DFT results

formula  case  functional  remark  Zn 2p3/2 core-level binding energy (CLBE, from the surface's pre-adsorption vacuum level, aligned to one measured peak) [eV]
pristine wurtzite ZnO(10-10)  surface Zn atom (bonded to 3 O, and to O of the adsorbate; level with the adsorbate-free surface's top heavy atom) beside the adsorbed product of the step AlMe2(OiPr) → AlMe(OiPr)* + Me*, coverage = 0.75/nm2  r²SCAN ΔSCF on r²SCAN+rVV10 geometries  its lab check passed, but had no case like this; its calibration, in a metal, may not carry over; the product may have lower forms  1026.23